With r²SCAN, we obtain for Ce3Co2Si4 (space group No. 12) a shear modulus of 63 GPa and a Young's modulus of 152 GPa.
Calculations on Ni2PtSi (space group No. 127) with r²SCAN yield a shear modulus of 101 GPa and a Young's modulus of 266 GPa.
Calculations on Zr4BN2 (space group P4122) with r²SCAN yield a shear modulus of 114 GPa and a Young's modulus of 281 GPa.
Calculations on pyrochlore neodymium hafnate with r²SCAN yield a shear modulus of 100 GPa and a Young's modulus of 254 GPa.
With r2SCAN+rVV10, we obtain for ScAlB4 (space group No. 65) a shear modulus of 157 GPa and a Young's modulus of 371 GPa.
Calculations on NdBi2O4Cl (space group No. 123) with r²SCAN yield a shear modulus of 35 GPa and a Young's modulus of 90 GPa.
Calculations on VCr2AlB4 (space group No. 47) with PBEsol yield a shear modulus of 210 GPa and a Young's modulus of 496 GPa.
With r2SCAN+U, we obtain for Fe2O(BO3) (space group P21/c) a shear modulus of 57 GPa and a Young's modulus of 153 GPa.
Calculations on Bi24NbSb7Te48 (space group No. 1) with r2SCAN+rVV10 yield a shear modulus of 7 GPa and a Young's modulus of 20 GPa.
With r²SCAN, we obtain for Al4C2SeS (space group No. 82) a shear modulus of 71 GPa and a Young's modulus of 177 GPa.
With r²SCAN, we obtain for V3S4 (space group P63/m) a shear modulus of 47 GPa and a Young's modulus of 111 GPa.
Calculations on LiCaSnN (space group No. 107) with r2SCAN+rVV10 yield a shear modulus of 45 GPa and a Young's modulus of 110 GPa.